| Compound | System | Functional | Remark | Stable charge with the Fermi level at the VBM of In0.5Ga0.5As [e] | Stable charge with the Fermi level at the CBM of In0.5Ga0.5As [e] |
|---|---|---|---|---|---|
| indium vacancy (V_In) close to the interface of arsenic-terminated In0.5Ga0.5As(001) with Al2O3 | 5.4 Å into the In0.5Ga0.5As from interface 2, the lower As-terminated (001) face of In0.5Ga0.5As against Al2O3, at a site bonded to 4 As | HISS | one site in one model; shallow levels aren't counted; the defect moves or rebonds away from this site | 3 | -1 |